copper cadmium germanium sulfide [No. 121] by PBE0 => computed band gap 2.4 eV; vs experiment: Cu2CdGeS4 (orthorhombic, Pmn21): band gap 2.05 eV
AgAu [P4/nmm], 2 + 2 superlattice by PBEsol+D3 => computed band gap 0.0 eV
MgZnC [F-43m], 1 + 1 superlattice by evGW0@PBEsol => computed band gap 1.1 eV
SrCaVO3 (strontium calcium vanadium oxide) [No. 10], superlattice with 1/1 periodicity by PBEsol+DMFT (remark: not the ground state) => computed band gap 3.3 eV
intermetallic ZrTl6 [No. 225] by DFT-HSE06 => computed band gap 0.0 eV
NiSiGe [No. 129], superlattice with 1/1 periodicity by DFT-r2SCAN => computed band gap 0.0 eV
AuAgP2O4 [No. 6], superlattice with 1/1 periodicity by r2SCAN+D3(BJ) => computed band gap 0.5 eV
ZnPd2Ag2Sr2Ge3 [No. 115], superlattice with 1/1 periodicity by DFT-r2SCAN => computed band gap 0.0 eV
ZrHfI4Cl2 [No. 6], superlattice with 2/2 periodicity by r2SCAN+D3(BJ) (remark: doubtful: the gap is so narrow that the bands may be crossed or inverted) => computed band gap 0.1 eV
AgRhCo [Pmm2] by PBEsol+DMFT => computed band gap 0.0 eV
Hf3Nb3Sn2 [R-3], 2 + 2 superlattice by DFT-HSE06 => computed band gap 0.0 eV
BeGa2Te4 (beryllium gallium telluride) [No. 82] by DD-PBE0 => computed band gap 1.4 eV
intermetallic TiIr [No. 123] by DFT-HSE06 => computed band gap 0.0 eV; vs experiment: TiIr (phase not stated): band gap 0 eV (a metal, no gap)
Cu2AuNiPt2Fe2 [No. 115], superlattice with 1/1 periodicity by MS1 => computed band gap 0.0 eV
intermetallic Nb2Ir3Ru3 [No. 164], superlattice with 2/2 periodicity by DFT-HSE06 => computed band gap 0.0 eV
intermetallic ZrTa3Sn2 [No. 42] by MGGAC => computed band gap 0.0 eV